According to r2SCAN, a Cd-for-Ag substitution (Cd(Ag)) in La5Ag (space group P4/mmm, No. 123) (1/4 substitution) has a substitution energy of -0.18 eV.
At the PBEsol level, Se substituting for O (site 3 of 4) in Ba2VO4 (space group P21/c) (1 in 16) shows a substitution energy of 3.01 eV.
According to PBEsol, a Co-for-vanadium substitution (Co(V)) in D022 vanadium trialuminide (space group I4/mmm, No. 139) (1/9 substitution) has a substitution energy of 0.64 eV.
At the HSE06 level, a W-for-vanadium substitution (W(V)) in Ta6VRu (space group I4/mmm, No. 139) (1/4 substitution) shows a substitution energy of -0.20 eV.
At the MS1 level, Te substituting for P in a sheet of RhPCl2 (1 in 9) (remark: doubtful: it includes the strain energy of another functional's geometry) shows a substitution energy of 1.47 eV.
At the HSE06 level, a Br-for-S substitution (Br(S)) in Y5SnS4 (space group I4/m, No. 87) (1/12 substitution) shows a substitution energy of 1.99 eV.
According to r²SCAN+rVV10, a Si-for-Al substitution (Si(Al)) in Sc2VAlO6 (space group R3, No. 146) (1/4 substitution) has a substitution energy of 1.74 eV.
At the rVV10 level, a Bi-for-Sn substitution (Bi(Sn)) (site 3 of 3) in NbSn3S7Se (space group P3m1, No. 156) (1/9 substitution) shows a substitution energy of 1.10 eV.
According to HSE06, I substituting for Te in Nb5Te (space group C2/m) (1 in 4) has a substitution energy of 2.08 eV.
According to HSE06, a Hf-for-vanadium substitution (Hf(V)) in CoVO4 (space group C2/m, No. 12) (1/6 substitution) has a substitution energy of -0.61 eV.
According to rVV10, Bi substituting for Sb (site 1 of 3) in SbTe (space group P-3m1) (1 in 24) has a substitution energy of -0.25 eV.
According to BEEF-vdW, an Al-for-Ge substitution (Al(Ge)) (site 2 of 3) in Ge3Sb2SeTe5 (space group P1, No. 1) (1/9 substitution) (remark: doubtful: it includes the strain energy of another functional's geometry) has a substitution energy of -0.13 eV.
At the PBEsol level, P substituting for N in chalcopyrite ZnSnN2 (space group I-42d) (1 in 16) shows a substitution energy of 0.90 eV.
At the BEEF-vdW level, a Bi-for-Te substitution (Bi(Te)) in 1T-titanium ditelluride (1/18 substitution) (remark: doubtful: it includes the strain energy of another functional's geometry) shows a substitution energy of 1.23 eV.
According to r2SCAN, Sc substituting for Zr in YZr2Zn9 (space group C2/m) (1 in 6) has a substitution energy of -0.08 eV.
According to r2SCAN, a Se-for-O substitution (Se(O)) in zirconium silicate (space group I41/amd, No. 141) (1/32 substitution) (remark: doubtful: the cell isn't fully relaxed) has a substitution energy of 6.99 eV.
At the MACE-MPA-0 (machine-learned potential) level, Ru substituting for Ni (site 1 of 3) in Pt5Ni3Si8 (space group Pm) (1 in 6) shows a substitution energy of -0.36 eV.
According to SevenNet-l3i5 (machine-learned potential), an O-for-Se substitution (O(Se)) in stannite-type copper cadmium tin selenide (1/16 substitution) has a substitution energy of -0.42 eV.
At the r2SCAN level, a F-for-S substitution (F(S)) (site 1 of 3) in Sr2Hf3S8 (space group C2/m, No. 12) (1/16 substitution) shows a substitution energy of -1.20 eV.
According to HSE06, a Hf-for-Sc substitution (Hf(Sc)) in NaScP2S6 (space group Fdd2, No. 43) (1/4 substitution) (remark: doubtful: it includes the strain energy of another functional's geometry) has a substitution energy of 2.01 eV.
At the PBEsol level, Co substituting for Ru in Ru2PtGa3 (space group P4/mmm) (1 in 8) (remark: doubtful) shows a substitution energy of 0.16 eV.
According to LDA, a Si-for-C substitution (Si(C)) in Y6In2C (space group Fm-3m, No. 225) (1/4 substitution) (remark: doubtful: it includes the strain energy of another functional's geometry) has a substitution energy of 1.71 eV.
According to HSE06, a Ti-for-Sc substitution (Ti(Sc)) in Ba3Sc2ZrO9 (space group P-3m1, No. 164) (1/4 substitution) (remark: doubtful: it includes the strain energy of another functional's geometry) has a substitution energy of -3.21 eV.
According to SevenNet-l3i5 (machine-learned potential), a P-for-O substitution (P(O)) (site 1 of 2) in Mg2ScNbO6 (space group R3, No. 146) (1/24 substitution) has a substitution energy of 6.71 eV.
According to optPBE-vdW, a Mg-for-Sr substitution (Mg(Sr)) in BaSr2Sc2O6 (space group I4/mmm, No. 139) (1/6 substitution) (remark: doubtful: it includes the strain energy of another functional's geometry) has a substitution energy of 1.97 eV.
At the LDA level, a W-for-Mg substitution (W(Mg)) in magnesium sesquicarbide (space group C2/m, No. 12) (1/16 substitution) (remark: doubtful: it includes the strain energy of another functional's geometry) shows a substitution energy of 2.94 eV.
According to PET-MAD-S 1.6+D3(BJ) (machine-learned potential), a Sn-for-Al substitution (Sn(Al)) in SrAl2Te4 (space group Cccm, No. 66) (1/8 substitution) has a substitution energy of 1.39 eV.
According to r2SCAN, a Ce-for-Th substitution (Ce(Th)) in CaLa2ThN4 (space group I4/mmm, No. 139) (1/4 substitution) has a substitution energy of 0.59 eV.
At the r2SCAN level, Sb substituting for Si (site 1 of 4) in HfW2TiSi4 (space group Pm) (1 in 16) shows a substitution energy of 2.44 eV.
According to PBEsol, a Ga-for-Cu substitution (Ga(Cu)) in Ti2Pt2NiCuAl2 (space group P-4m2, No. 115) (1/4 substitution) has a substitution energy of 0.23 eV.
At the PBEsol level, a H-for-O substitution (H(O)) (site 1 of 3) in K2S2O5 (space group P21/m, No. 11) (1/20 substitution) shows a substitution energy of 3.68 eV.
At the r2SCAN level, As substituting for Ge in A15 V3Ge (space group Pm-3n) (1 in 8) shows a substitution energy of -0.63 eV.